DFT results

[SevenNet-0 (machine-learned potential)] Ru3Co2NiAl6 [P-3m1]: bulk modulus B0 = 197 GPa
[MACE-MPA-0 (machine-learned potential)] SrMgO4 [P21/c, No. 14]: bulk modulus B0 = 100 GPa
[SevenNet-l3i5 (machine-learned potential)] In2Ga4AsP5 [Cm, No. 8]: bulk modulus B0 = 62 GPa
[PET-OMat-S (machine-learned potential)] Ba3SrPb4 [Cm, No. 8]: bulk modulus B0 = 24 GPa
[PET-MAD-S 1.6 (machine-learned potential)] Zn3CdTe2Se2 [Fmm2, No. 42]: bulk modulus B0 = 49 GPa
[r2SCAN] TaN (tantalum nitride) [I41md, No. 109]: bulk modulus B0 = 359 GPa; vs experiment: TaN (phase not stated): bulk modulus 288 GPa
[rigid-ion Morse (force field)] Mg2SiGeO6 [Cm, No. 8]: bulk modulus B0 = 133 GPa
[PET-OMat-S (machine-learned potential)] W2Cr2P3N [P3m1, No. 156]: bulk modulus B0 = 181 GPa
[MACE-MPA-0 (machine-learned potential)] YSc5N6 [C2/m]: bulk modulus B0 = 179 GPa
[MACE-MPA-0 (machine-learned potential)] Lu2PBi [R-3m, No. 166]: bulk modulus B0 = 71 GPa
[MACE-MPA-0 (machine-learned potential)] AuCuSn2 [P-6m2, No. 187]: bulk modulus B0 = 70 GPa
[r2SCAN] chalcopyrite magnesium germanium phosphide: bulk modulus B0 = 72 GPa
[PBE] Pb2CdAs2 [Cmc21, No. 36]: bulk modulus B0 = 36 GPa
[PET-OMAD-S (machine-learned potential)] Lu2Pt2BiSb [R3m, No. 160]: bulk modulus B0 = 100 GPa
[MACE-MPA-0 (machine-learned potential)] W2CoPtP2 [Pmn21, No. 31]: bulk modulus B0 = 251 GPa
[PBEsol] bcc lithium metal: bulk modulus B0 = 14 GPa; vs experiment: bulk modulus 11.5 GPa (compressibility)